First-principles data

At the r2SCAN level, InGa5Al2As8 [C2] (at 1.5 GPa) shows a mean electron effective mass of 0.09 m_e. At the vdW-DF-C09 level, triclinic C8CrTa4WZr2 [P-1] (under biaxial strain of +3% in the (001) plane) shows a density of states within about 0.4 eV of the Fermi level of 0.370 states/eV per atom, a spin polarisation near the Fermi level of 4.57 % and a largest spin moment on one atom of 2.117 μB. According to SevenNet-0 (machine-learned potential), orthorhombic AuOSY [Cmme] has a formation energy of -1.93 eV/atom. According to vdW-DF-cx, tetragonal Se2Sr2Te [I4/mmm] (at a pressure of 2 GPa) has a calculated smallest direct gap of 1.405 eV. According to r2SCAN, Zn2Al [C2/c] (on the lattice of Ag2Al) has a density of states within about 0.2 eV of the Fermi level of 0.344 states/eV per atom. At the PET-OMat-S (machine-learned potential) level, orthorhombic FeMn5 [Cmmm] (remark: without LO-TO splitting) shows a highest zone-center phonon frequency of 283 cm-1. According to BEEF-vdW, tetragonal AgAlTe4Ti [I-4] has a volume of 34.3 Å³/atom. At the PBEsol level, orthorhombic C2Ga2Nb5Ti [Amm2] shows a volume of 14.4 Å³/atom. According to MEAM (force field), δ-Al3Pd2 (uniaxial strain ε = -2% along [1-100]) has an energy relative to the unstrained cell of 1.872 meV/atom and a uniaxial stress, positive in tension of -2.022 GPa. According to r²SCAN+SOC, Na3InCl6 [R3] has a calculated band gap of 4.29 eV. At the PBEsol level, tetragonal GeLi2Se4Sr [I-42m] (at a pressure of 0.5 GPa) shows a volume of 23.3 Å³/atom. At the mBEEF level, rhombohedral AgIn3Ni8 [R3m] shows a density of states within about 0.4 eV of the Fermi level of 1.023 states/eV per atom. According to PBEsol, rhombohedral Ag4Pb [R-3m] has a lowest optical phonon at the zone centre (negative if imaginary) of 26.94 cm⁻¹. According to MS2, rhombohedral Br6CdSi [R-3] has a formation energy of -0.68 eV/atom. At the r2SCAN level, orthorhombic Na3O4Pu [Fmmm] (under biaxial strain of +1.2% in the (001) plane) shows a largest spin moment on one atom of 3.355 μB. According to PET-MAD-S 1.6 (machine-learned potential), tetragonal As3BiPd4Sr2 [P-4m2] has a formation energy of -0.77 eV/atom. According to SevenNet-l3i5 (machine-learned potential), trigonal MnO6SSr [P312] has a lowest optical phonon at the zone centre (negative if imaginary) of 115.2 cm⁻¹. At the PBEsol level, La2Cu2Cd [Immm] shows a formation energy of -0.21 eV/atom. According to mBEEF, trigonal Fe5Pb [P-3m1] (treated as non-magnetic) has a calculated band gap of 0.00 eV. At the HISS+SOC level, tetragonal Al8Ti [I4/mmm] shows a volume of 16.0 Å³/atom. At the r2SCAN level, tetragonal Al3NiPtRh [P4mm] (uniaxial strain ε = +1.2% along [110]) shows a density of states within about 0.2 eV of the Fermi level of 0.379 states/eV per atom, an energy relative to the unstrained cell of 0.936 meV/atom and a uniaxial stress, positive in tension of 1.841 GPa. At the r2SCAN level, hexagonal Al2GaMn [P63/mmc] (moments alternating up-down-up-down) shows a net magnetic moment of 0.00 μB/atom. At the rev-vdW-DF2 level, monoclinic ordered PdTe0.5Se1.5 [Pc] (under biaxial strain of -1.5% in the (010) plane) shows a density of states within about 0.4 eV of the Fermi level of 0.578 states/eV per atom, an energy relative to the unstrained cell of 2.511 meV/atom and a mean in-plane stress, positive in tension of -1.222 GPa. At the r2SCAN level, Sc3HfAg4 [P4/mmm] shows a density of states within about 0.4 eV of the Fermi level of 0.935 states/eV per atom. At the WC level, triclinic Ge6S2Se3Te [P1] (-3% (001) biaxial strain, out-of-plane dimension fixed) shows a calculated band gap of 0.00 eV. At the PBEsol+DMFT level, V2WGe2 [P4/mbm] shows a largest lasting moment of a d shell in the paramagnet of 0.319 μB, a largest instantaneous moment of a d shell of 1.888 μB and a mass enhancement of the quasiparticles of 1.274. At the mTASK level, trigonal ordered Cd0.125Zn0.875S0.875Se0.125 [P3m1] shows a calculated smallest direct gap of 2.526 eV. According to HSE06, cubic Cs3F6Lu [Fm-3m] has a density of 4.668 g/cm³, a mean distance to the nearest neighbour of 2.487 Å, a lattice constant a of 9.928 Å and a mean distance from the Lu site to its 6 nearest neighbours of 2.142 Å. At the HSE06 level, monoclinic ordered In0.6Ga0.4N [C2/m] shows a calculated band gap of 1.53 eV. At the HSE06 level, orthorhombic Cu2La4PdPt [Pmm2] shows a volume of 25.8 Å³/atom. At the vdW-DF-cx level, tetragonal Al4CuNi2Pt [P4mm] shows a density of states within about 0.2 eV of the Fermi level of 0.321 states/eV per atom. According to WC, trigonal ordered Ba0.5Sr0.5HgSb [P-3m1] (at a pressure of 4 GPa) has a calculated band gap of 0.00 eV.